Simulation summary

crystal	symmetry	functional	density of states within about 0.2 eV of the Fermi level [states/eV per atom]	mean Fermi velocity [10⁵ m/s]
CdRhTe	F-43m	HSE06	0.419	7.451